Calculated properties

crystal	symmetry	case	method	remark	classical capture barrier from the configuration-coordinate curves (hole capture at charge 0) [eV]	Marcus capture barrier (hole capture at charge 0) [eV]
monoclinic HfO2	P21/c	Ti on Hf's site, net spin 1 μB at charge +1 and 0 μB at charge 0	HSE06	the host also self-traps holes; from an extrapolated curve; such barriers missed their lab check, and real ones can be far lower	0.14	0.16